First-principles data

tetragonal ZnPbP2 (I-42d), (001) in-plane biaxial strain of +1% | r²SCAN+rVV10 (remark: doubtful: the gap is so narrow that the bands may be crossed or inverted) | computed smallest direct gap 0.092 eV